- bare Ru(0001) vs. methylated amorphous SiO2 standing in for SiOCH, σ(Si-CH3) = 2.8 nm⁻², σ(OH) = 1.4 nm⁻², initial uptake of bis(2,4-dimethylpentadienyl)ruthenium after the inhibitor acetic acid (100 Pa; a full layer wherever it stays), p_precursor = 10 Pa: transition-state theory on r2SCAN+rVV10 (no better than guessing on published processes) (remark: this method missed its lab check on sticking probabilities; first steps on ideal surfaces, not a film's selectivity; one patch of a glass that a learned potential made; the slab may have a lower form; this approach missed its lab check on selectivity; uptake on Ru(0001) is rough; uptake on SiOCH is rough) log10 of the Ru(0001)/SiOCH uptake rate ratio at 150 °C -22.1, log10 of the Ru(0001)/SiOCH uptake rate ratio at 250 °C -18.3, log10 of the Ru(0001)/SiOCH uptake rate ratio at 350 °C -15.7